Simulation summary

Formula, Symmetry, Theory, Mean linear thermal expansion at 300 K by a learned potential [10⁻⁶/K], Mean linear thermal expansion from 300 to 1000 K by a learned potential [10⁻⁶/K], Mean Grüneisen parameter at 300 K by a learned potential, Thermal pressure coefficient at 300 K by a learned potential [MPa/K], Thermal expansion along a at 300 K by a learned potential [10⁻⁶/K], Thermal expansion along b at 300 K by a learned potential [10⁻⁶/K]
DyHg, Pm-3m, "PET-OMat, quasi-harmonic to first order, on a structure that the potential relaxed and DFT didn't", 15.7, 15.8, 1.87, 2.97, 15.7, 15.7